compound & space group & case & theory & remark & result \\
\hline
hexagonal GaN & - & Pb_Ga defect, charge 0, spin 1/2, about C3v symmetry, nucleus: N with 3 Ga at 1.92 Å and 1 Pb at 2.25 Å, with the most spin & r2SCAN on HSE06 geometries & in a test radical the isotropic part was over 25% off the all-electron value & isotropic hyperfine parameter A_iso of ¹⁴N 59.3 MHz; nitrogen-14 anisotropic hyperfine parameter (A∥ − a)/2 9.58 MHz \\
a-In–Ga–Zn–O with cation ratio In:Ga:Zn = 3:2:1 & - & O atom (bonded to 2 In and 1 Ga; 3.74 Å from the defect) at an O vacancy holding one H (charge -1; as H on metal; the missing O was bonded to 3 In; nearest metals In at 1.9 Å, In at 2.0 Å, In at 2.4 Å, In at 3.0 Å and Ga at 3.5 Å) & HSE06 on r2SCAN geometries & such values missed their lab check; a learned potential made the glass; metals trap two of the electrons, and in HSE06 such forms are almost never as stable as charge +1; the sign means little, as η is near 1 & nuclear quadrupole coupling constant C_Q of ¹⁷O 5.62 MHz \\
hafnon (HfSiO4) & - & Ni_Hf defect, ground-state structure at each charge state q & DFT-HSE06 & the supercell may bias an open shell's anisotropy; not checked against measurements & ∂E^f/∂ε_biax, (001) plane, tensile ε > 0, q = -2, EF = VBM 25 meV/%; rate of change of the formation energy with uniaxial-stress tensile strain along [100], q = -2, Fermi energy at the valence band edge, lowest value over orientations 10 meV/%; max ∂E_form/∂ε for [100] uniaxial stress, tension positive, maximum taken over orientations, charge state q = -2, εF = VBM 14 meV/% \\
the gas-phase dissociative electron attachment e⁻ + ZrCl4(OH2) → ZrCl4⁻ + H2O & - & - & CCSD(T)//ωB97X-D3(BJ) & not checked against measurements & Eth (thermochemical, 0 K) -0.95 eV \\
β-Si3N4 & P63/m & V_N–Hf_Si, charge -2, spin 1/2, on the N site with 3 Si at a mean 1.74 Å, about Cs symmetry, nucleus: N with 3 Si at 1.72 to 1.74 Å, 3.6 Å from the atom with the most spin, mean of 2 alike & DFT-HSE06 & - & ¹⁴N principal hyperfine coupling constant (smallest in magnitude) 5.40 MHz; ¹⁴N principal hyperfine coupling constant (middle by magnitude) 5.49 MHz; A(¹⁴N) principal value (largest in magnitude) 9.13 MHz; core-polarization contribution to the ¹⁴N isotropic hyperfine coupling constant -0.99 MHz \\
a-In–Ga–Zn–O with cation ratio In:Ga:Zn = 2:3:1 & - & O atom (bonded to 2 In and 1 Ga at 1.95 to 2.04 Å), quenched sample no. 4, free of defects & r2SCAN with semicore states & such values missed their lab check; a learned potential made the glass & nuclear quadrupole coupling constant C_Q of ¹⁷O 2.66 MHz \\
abstraction IrF6(g) + GeH3(g) → IrF5(g) + GeH3F(g) & - & - & CCSD(T)//ωB97X-D3(BJ) & the same calculation in ωB97M-V missed its lab check on transition metals' reaction enthalpies; a ground state's spin is unsure; strong spin-orbit coupling is left out & enthalpy of reaction at 298 K -215.7 kJ/mol \\
CHCF/Ir(100) & - & - & rev-vdW-DF2 & - & ZPE change on adsorption 0.06 eV; q_Bader(ads) -0.41 e; ΔΦ (after minus before adsorption) at one adsorbate per 1.19 nm² -0.06 eV; highest adsorbate normal-mode frequency (harmonic approximation) 3004 1/cm \\